When NaLi$_3$(NO$_3$)$_4$ (R32) is calculated with r²SCAN shifted to the HSE06 gap, the refractive index at long wavelengths is 1.64, the electronic permittivity is 2.68, the refractive index at 589 nm is 1.66, the birefringence at long wavelengths is 0.343, the birefringence at 589 nm is 0.367 and the Abbe number is 38.

We ran DFT (r2SCAN) on TiAl$_3$ (I4/mmm) (remark: metallic, and in good metals electrons carry most of the heat) and found that its electronic thermal conductivity by Wiedemann Franz at 300 K is 53 W/(m K), its bulk over shear modulus is 1.21, its longitudinal sound speed is 8.43 km/s, its transverse sound speed is 5.29 km/s, its mean sound speed is 5.82 km/s, its Debye temperature is 694 K and its minimum lattice thermal conductivity is 1.7 W/(m K).

We ran r²SCAN+U on Mn$_3$FeCr$_8$O$_{16}$ (Cm) and found that its electron density of states mass is 1.4 m_e, its effective density of conduction states at 300 K is 4.1e+19 per cm³, its distance to the next conduction band of its spin is 0.02 eV, its distance to the conduction bottom of the other spin is 0.15 eV, its hole mass is 20 m_e and its hole density of states mass is 11 m_e.

Measurements on Ga2Te3 (α, cubic, F-43m) find an electron mass of 0.39 m_e. We ran r²SCAN+rVV10 on Ga$_2$Te$_3$ (I4$_1$md) and found that its electron mass (in the ab plane) is 0.38 m_e and its electron mass (along c) is 0.42 m_e.

When Cs$_2$ZnZrS$_4$ (Fddd) is calculated with r²SCAN+rVV10 shifted to the HSE06 gap, the refractive index at long wavelengths is 2.02, the electronic permittivity is 4.09, the refractive index at 589 nm is 2.10, the birefringence at long wavelengths is 0.121, the birefringence at 589 nm is 0.142 and the Abbe number is 18.

When KRaSiO$_3$(OH) (P2$_1$) is calculated with DFT (r2SCAN), the field gradient Vzz (K) is -1.78 ×10²¹ V/m², the field gradient's asymmetry (K) is 0.58, the quadrupole coupling size (K) is 2.59 MHz, the highest NQR line (K) is 1.37 MHz, the field gradient Vzz (Ra) is -27.0 ×10²¹ V/m² and the field gradient's asymmetry (Ra) is 0.28.

When AgBiAuTe$_3$ (P2$_1$/m) is calculated with r²SCAN+rVV10, the electrons per atom (filled shells, Ag 4d) is 9.8, the band centre from the Fermi level (filled shells, Ag 4d) is -4.32 eV, the electrons per atom (filled shells, Bi 6s) is 1.9, the band centre from the Fermi level (filled shells, Bi 6s) is -10.88 eV, the electrons per atom (filled shells, Bi 6p) is 2.7 and the electrons per atom (filled shells, Au 5d) is 9.7.

When Li3MnNbO6 (C2) is calculated with r²SCAN+U shifted to the HSE06 gap, the refractive index at 589 nm (perpendicular to the ab plane) is 2.12, the refractive index at 589 nm (along b) is 2.22 and the refractive index at 589 nm (along a) is 2.25.